ZrBi2 in Pnnm, r2SCAN structure, axes c < a < b by DFT (PBEsol) (remark: without dispersion, so weakly bound layers or chains may lie too far apart) → ballistic conductance per area (across the (111) plane) 0.103 ×10¹⁵ S/m²
Fe2P-type Pt<sub>2</sub>Ge in #189, r2SCAN-relaxed structure by DFT (PBEsol) → ballistic conductance per area (across the (0001) plane) 0.464 ×10¹⁵ S/m², ballistic conductance per area (across the (10-10) plane) 0.306 ×10¹⁵ S/m², ballistic conductance per area (across the (11-20) plane) 0.315 ×10¹⁵ S/m², ballistic conductance per area (across the (10-11) plane) 0.421 ×10¹⁵ S/m²
SrPtIn<sub>4</sub> in #63, relaxed using the r2SCAN functional, a the shortest axis and b the longest by LAK → ballistic conductance per area (across the (001) plane) 0.396 ×10¹⁵ S/m², ballistic conductance per area (across the (100) plane) 0.492 ×10¹⁵ S/m², ballistic conductance per area (across the (010) plane) 0.311 ×10¹⁵ S/m², ballistic conductance per area (across the (110) plane) 0.481 ×10¹⁵ S/m², ballistic conductance per area (across the (101) plane) 0.470 ×10¹⁵ S/m², ballistic conductance per area (across the (011) plane) 0.397 ×10¹⁵ S/m²
LiYCu<sub>2</sub>P<sub>2</sub> in #164, r2SCAN-relaxed structure by LAK → ballistic conductance per area (across the (0001) plane) 0.0765 ×10¹⁵ S/m², ballistic conductance per area (across the (10-10) plane) 0.0734 ×10¹⁵ S/m², ballistic conductance per area (across the (11-20) plane) 0.0727 ×10¹⁵ S/m², ballistic conductance per area (across the (10-11) plane) 0.0728 ×10¹⁵ S/m²
AlB2-type TaB2 in P6/mmm by TASK (remark: not checked against measurements) → ballistic conductance per area (across the (0001) plane) 1.33 ×10¹⁵ S/m², ballistic conductance per area (across the (10-10) plane) 1.28 ×10¹⁵ S/m², ballistic conductance per area (across the (11-20) plane) 1.30 ×10¹⁵ S/m², ballistic conductance per area (across the (10-11) plane) 1.30 ×10¹⁵ S/m², ballistic conductance per area (mean over all planes) 1.30 ×10¹⁵ S/m²
La3Nb2N6 in I4/mmm, r2SCAN structure by r2SCAN meta-GGA → ballistic conductance per area (across the (001) plane) 0.0360 ×10¹⁵ S/m², ballistic conductance per area (across the (100) plane) 0.248 ×10¹⁵ S/m², ballistic conductance per area (across the (110) plane) 0.265 ×10¹⁵ S/m², ballistic conductance per area (across the (101) plane) 0.243 ×10¹⁵ S/m², ballistic conductance per area (across the (111) plane) 0.262 ×10¹⁵ S/m²
TaN in P-62m, r2SCAN structure by LAK → ballistic conductance per area (across the (0001) plane) 0.163 ×10¹⁵ S/m², ballistic conductance per area (across the (10-10) plane) 0.187 ×10¹⁵ S/m², ballistic conductance per area (across the (11-20) plane) 0.195 ×10¹⁵ S/m², ballistic conductance per area (across the (10-11) plane) 0.189 ×10¹⁵ S/m²
NaCl-type ScS, r2SCAN-relaxed structure by LAK → ballistic conductance per area (across the (001) plane) 0.806 ×10¹⁵ S/m², ballistic conductance per area (across the (110) plane) 0.881 ×10¹⁵ S/m², ballistic conductance per area (across the (111) plane) 0.914 ×10¹⁵ S/m²
Au3Zn in Cmce, r2SCAN structure, axes c < b < a by HSE06 hybrid DFT → ballistic conductance per area (across the (001) plane) 0.362 ×10¹⁵ S/m², ballistic conductance per area (across the (100) plane) 0.308 ×10¹⁵ S/m², ballistic conductance per area (across the (010) plane) 0.372 ×10¹⁵ S/m², ballistic conductance per area (across the (110) plane) 0.372 ×10¹⁵ S/m², ballistic conductance per area (across the (101) plane) 0.362 ×10¹⁵ S/m², ballistic conductance per area (across the (011) plane) 0.381 ×10¹⁵ S/m²
La<sub>3</sub>Pd<sub>4</sub>Si<sub>4</sub> in #71, r2SCAN-relaxed structure, a < b < c by r²SCAN + spin-orbit coupling → ballistic conductance per area (across the (111) plane) 0.483 ×10¹⁵ S/m²
PtHg<sub>2</sub> in #123, r2SCAN-relaxed structure by DFT (PBEsol) (remark: the lattice has imaginary phonons at 295 K in one or more functionals) → ballistic conductance per area (across the (001) plane) 0.525 ×10¹⁵ S/m², ballistic conductance per area (across the (100) plane) 0.539 ×10¹⁵ S/m², ballistic conductance per area (across the (110) plane) 0.663 ×10¹⁵ S/m², ballistic conductance per area (across the (101) plane) 0.496 ×10¹⁵ S/m², ballistic conductance per area (across the (111) plane) 0.487 ×10¹⁵ S/m²
Ba<sub>3</sub>Ge<sub>5</sub> in #63, crystal structure from r2SCAN, cell edges b, a, c in order of increasing length by LAK → ballistic conductance per area (across the (111) plane) 0.207 ×10¹⁵ S/m²
tetragonal SnP by r2SCAN meta-GGA (remark: not checked against measurements) → ballistic conductance per area (across the (001) plane) 0.220 ×10¹⁵ S/m², ballistic conductance per area (across the (100) plane) 0.775 ×10¹⁵ S/m², ballistic conductance per area (across the (110) plane) 0.672 ×10¹⁵ S/m², ballistic conductance per area (across the (101) plane) 0.660 ×10¹⁵ S/m², ballistic conductance per area (across the (111) plane) 0.627 ×10¹⁵ S/m², ballistic conductance per area (mean over all planes) 0.593 ×10¹⁵ S/m²
MgPd2 in Pnma, r2SCAN structure, axes b < a < c by r2SCAN meta-GGA → ballistic conductance per area (across the (001) plane) 0.433 ×10¹⁵ S/m², ballistic conductance per area (across the (100) plane) 0.461 ×10¹⁵ S/m², ballistic conductance per area (across the (010) plane) 0.287 ×10¹⁵ S/m², ballistic conductance per area (across the (110) plane) 0.373 ×10¹⁵ S/m², ballistic conductance per area (across the (101) plane) 0.464 ×10¹⁵ S/m², ballistic conductance per area (across the (011) plane) 0.328 ×10¹⁵ S/m²
CaRhIn in #62, crystal structure from r2SCAN, cell edges b, a, c in order of increasing length by HSE06 hybrid DFT → ballistic conductance per area (across the (001) plane) 0.475 ×10¹⁵ S/m², ballistic conductance per area (across the (100) plane) 0.462 ×10¹⁵ S/m², ballistic conductance per area (across the (010) plane) 0.525 ×10¹⁵ S/m², ballistic conductance per area (across the (110) plane) 0.549 ×10¹⁵ S/m², ballistic conductance per area (across the (101) plane) 0.456 ×10¹⁵ S/m², ballistic conductance per area (across the (011) plane) 0.536 ×10¹⁵ S/m²
anti-Th3P4-type La<sub>4</sub>Sb<sub>3</sub>, r2SCAN-relaxed structure by LAK (remark: without dispersion, so weakly bound layers or chains may lie too far apart) → ballistic conductance per area (across the (001) plane) 0.299 ×10¹⁵ S/m², ballistic conductance per area (across the (110) plane) 0.288 ×10¹⁵ S/m², ballistic conductance per area (across the (111) plane) 0.291 ×10¹⁵ S/m²
SrRu<sub>2</sub>As<sub>2</sub> in #139, r2SCAN-relaxed structure by r2SCAN meta-GGA → ballistic conductance per area (across the (001) plane) 0.296 ×10¹⁵ S/m², ballistic conductance per area (across the (100) plane) 0.325 ×10¹⁵ S/m², ballistic conductance per area (across the (110) plane) 0.315 ×10¹⁵ S/m², ballistic conductance per area (across the (101) plane) 0.333 ×10¹⁵ S/m², ballistic conductance per area (across the (111) plane) 0.318 ×10¹⁵ S/m²
Pd2As in Cmc21, r2SCAN structure, axes a < c < b by LAK → ballistic conductance per area (across the (001) plane) 0.290 ×10¹⁵ S/m², ballistic conductance per area (across the (100) plane) 0.301 ×10¹⁵ S/m², ballistic conductance per area (across the (010) plane) 0.297 ×10¹⁵ S/m², ballistic conductance per area (across the (110) plane) 0.299 ×10¹⁵ S/m², ballistic conductance per area (across the (101) plane) 0.299 ×10¹⁵ S/m², ballistic conductance per area (across the (011) plane) 0.298 ×10¹⁵ S/m²
D023 Al<sub>3</sub>Zr in #139, Strukturbericht D0_23 by DFT (PBEsol) (remark: not checked against measurements) → ballistic conductance per area (across the (001) plane) 0.294 ×10¹⁵ S/m², ballistic conductance per area (across the (100) plane) 0.440 ×10¹⁵ S/m², ballistic conductance per area (across the (110) plane) 0.437 ×10¹⁵ S/m², ballistic conductance per area (across the (101) plane) 0.437 ×10¹⁵ S/m², ballistic conductance per area (across the (111) plane) 0.434 ×10¹⁵ S/m², ballistic conductance per area (mean over all planes) 0.396 ×10¹⁵ S/m²
Nb<sub>3</sub>Ru<sub>5</sub>B<sub>2</sub> in #127, r2SCAN-relaxed structure by HSE06 hybrid DFT → ballistic conductance per area (across the (001) plane) 0.378 ×10¹⁵ S/m², ballistic conductance per area (across the (100) plane) 0.0857 ×10¹⁵ S/m², ballistic conductance per area (across the (110) plane) 0.0870 ×10¹⁵ S/m², ballistic conductance per area (across the (101) plane) 0.365 ×10¹⁵ S/m², ballistic conductance per area (across the (111) plane) 0.352 ×10¹⁵ S/m²
NbRu in P4/mmm, r2SCAN structure by LAK (remark: the lattice has imaginary phonons at 295 K in one or more functionals) → ballistic conductance per area (across the (001) plane) 1.44 ×10¹⁵ S/m², ballistic conductance per area (across the (100) plane) 1.22 ×10¹⁵ S/m², ballistic conductance per area (across the (110) plane) 1.22 ×10¹⁵ S/m², ballistic conductance per area (across the (101) plane) 1.41 ×10¹⁵ S/m², ballistic conductance per area (across the (111) plane) 1.38 ×10¹⁵ S/m²
Na2CdPb in F-43m, r2SCAN structure by DFT (PBEsol) → ballistic conductance per area (across the (001) plane) 0.198 ×10¹⁵ S/m², ballistic conductance per area (across the (110) plane) 0.188 ×10¹⁵ S/m², ballistic conductance per area (across the (111) plane) 0.189 ×10¹⁵ S/m²
fluorite-type AuIn<sub>2</sub> by TASK (remark: not checked against measurements) → ballistic conductance per area (across the (001) plane) 0.665 ×10¹⁵ S/m², ballistic conductance per area (across the (110) plane) 0.666 ×10¹⁵ S/m², ballistic conductance per area (across the (111) plane) 0.689 ×10¹⁵ S/m², ballistic conductance per area (mean over all planes) 0.674 ×10¹⁵ S/m²
FeSi-type AuBe, r2SCAN-relaxed structure by r²SCAN + spin-orbit coupling → ballistic conductance per area (across the (001) plane) 0.494 ×10¹⁵ S/m², ballistic conductance per area (across the (110) plane) 0.499 ×10¹⁵ S/m², ballistic conductance per area (across the (111) plane) 0.504 ×10¹⁵ S/m²